We ran r²SCAN+rVV10 on K4Y3USe8 (R-3m) and found that its mean Bader basin volume (K) is 21.2 Å³, its mean Bader basin volume (Y) is 15.5 Å³, its mean Bader basin volume (U) is 22.4 Å³ and its mean Bader basin volume (Se) is 38.8 Å³. We ran r²SCAN on Y4Ni3Ru (P4/mmm) and found that its interband ε2 (0.5 eV) is 61, its interband ε2 (0.75 eV) is 43, its interband ε2 (1 eV) is 33, its interband ε2 (1.25 eV) is 22, its interband ε2 (1.5 eV) is 15 and its interband ε2 (2 eV) is 12. We ran r²SCAN on BaNiRuO6 (C2) and found that its mean spins with what they induce (Ni) is 0.89 μB and its mean spins with what they induce (Ru) is 0.75 μB. When Ag2SbAsTe4 (P2/m) is calculated with r²SCAN+rVV10, the permittivity at 633 nm (ε1) is -9.6 and the permittivity at 633 nm (ε2) is 75. When CsY(SeO4)2 (P-3) is calculated with r²SCAN shifted to the HSE06 gap, the refractive index at long wavelengths is 1.61, the electronic permittivity is 2.59, the refractive index at 589 nm is 1.63, the birefringence at long wavelengths is 0.019, the birefringence at 589 nm is 0.019 and the Abbe number is 56. We ran r²SCAN+U+rVV10 on FeBAs2O6 (C2/c) and found that its nearest neighbours (B–O) is 1.47 Å, its nearest neighbours (As–O) is 1.79 Å and its nearest neighbours (Fe–O) is 2.00 Å. We ran r²SCAN on Ca3Ag2Sn3 (Cmcm) and found that its nearest neighbours (Ag–Sn) is 2.76 Å, its nearest neighbours (Ca–Ag) is 3.29 Å and its nearest neighbours (Ca–Sn) is 3.30 Å. When Y4Zr3O12 (P1) is calculated with r²SCAN, the elastic constant (C44) is 90.0 GPa, the elastic constant (C55) is 89.5 GPa, the elastic constant (C66) is 93.1 GPa, the elastic constant (C14) is -8.5 GPa, the elastic constant (C15) is -0.5 GPa and the elastic constant (C16) is 2.2 GPa. When PtSnTe (P213) is calculated with r²SCAN, the nearest neighbours (Pt–Sn) is 2.69 Å and the nearest neighbours (Pt–Te) is 2.73 Å. When Pd5Pt6Al (Cmmm) is calculated with r²SCAN, the mean Bader basin volume (Pd) is 14.2 Å³, the mean Bader basin volume (Pt) is 17.1 Å³ and the mean Bader basin volume (Al) is 5.1 Å³. We ran r²SCAN on La4Rh7P6 (Im-3m) and found that its electrons per atom (filled shells, P 3p) is 3.5 and its band centre from the Fermi level (filled shells, P 3p) is -4.27 eV. We ran r²SCAN on the Mössbauer signal from 119Sn nuclei in Y2ScSn2 (P4/mbm) and found that its isomer shift against CaSnO3 or SnO2 (Sn) is 1.79 mm/s, its quadrupole splitting (Sn) is -1.23 mm/s, its field gradient Vzz (Sn) is 14.8 ×10²¹ V/m² and its field gradient's asymmetry (Sn) is 0.01. We ran r²SCAN on CuIn4 (I4/mmm) and found that its permittivity at 633 nm (ε1) is -33 and its permittivity at 633 nm (ε2) is 22. We ran r²SCAN+rVV10 on C6H2Cl4InN2S4 (Cmcm) and found that its electron density of states mass is 5.2 m_e, its effective density of conduction states at 300 K is 3e+20 per cm³, its distance to the next conduction band of its spin is 0.00 eV, its hole mass is 13 m_e, its hole density of states mass is 10 m_e and its effective density of valence states at 300 K is 8.4e+20 per cm³. When Tl5SbSe4Cl2 (Amm2) is calculated with r²SCAN+rVV10, the volume is 32 Å³ per atom. We ran r²SCAN on MnRu3Ga2 (Cmmm) and found that its electrons per atom (filled shells, Mn 3d) is 5.5, its band centre from the Fermi level (filled shells, Mn 3d) is -2.84 eV, its electrons per atom (filled shells, Ru 4d) is 7.4, its band centre from the Fermi level (filled shells, Ru 4d) is -2.31 eV, its electrons per atom (filled shells, Ga 4s) is 1.0 and its band centre from the Fermi level (filled shells, Ga 4s) is -7.39 eV.